Computed values

Ag(100)|MgO|NiO|MgO at −0.5% strain; VASP (PBE+U); work function 2.95 eV; ordering energy 60.5 meV; work of separation 0.362 J/m²